Calculated properties

## monoclinic CsAcC2O6 [#15]
r2SCAN shifted to the HSE06 gap results
absorption threshold for vertical transitions at α = 1 μm⁻¹: 7.02 eV
computed absorption onset relative to the band gap: 0.60 eV
absorption threshold for vertical transitions at α = 10 μm⁻¹: 7.74 eV
coefficient of direct absorption for 589 nm light: 0.00 per μm
photovoltaic efficiency limit of a 0.5 μm film from direct optical transitions: 0.0 %